Computed values

Formula & Symmetry & System & Functional & Volume [Å³/atom] \\
\hline
monoclinic ordered Hf0.5Zr0.25Ti0.25S0.5Se1.5 & Cm, #8 & biaxially strained by -0.75% in the (100) plane & r²SCAN+D3(BJ) & 23.5 \\
monoclinic Ni3In2Bi2 & C2/m, #12 & - & optB88-vdW & 20.9 \\